Calculated properties

With GGA-PBEsol, we obtain for Fe-site Cr in Fe$_2$PtPdSi$_2$ (P4mm, No. 99) (1 out of 8) an average DOS within approximately ±0.4 eV of the Fermi level of 0.740 states/eV per atom, a spin polarization near E$_F$ of -39.56 %, a total spin moment per cell of 14.14 Bohr magnetons and a largest local magnetic moment (spin contribution) of 1.905 Bohr magnetons.
Calculations on PdAu$_7$Ag$_4$ (P$\bar{1}$, No. 2) with WC yield an average DOS within approximately ±0.4 eV of the Fermi level of 0.275 states/eV per atom.
Calculations on C-site B (site 6 of 7) in Hf$_2$Ta$_3$Nb$_2$C$_7$ (I4mm, No. 107) (with 14.3% boron) with r²SCAN-L yield an average DOS within approximately ±0.4 eV of the Fermi level of 0.309 states/eV per atom.
With r²SCAN, we obtain for Co-site Zn (site 3 of 4) in Ta$_2$Nb$_2$RuCo$_7$ (C2/m, No. 12) (1 out of 21) an average DOS within approximately ±0.4 eV of the Fermi level of 1.016 states/eV per atom, a spin polarization near E$_F$ of -7.78 % and a largest local magnetic moment (spin contribution) of 1.775 Bohr magnetons.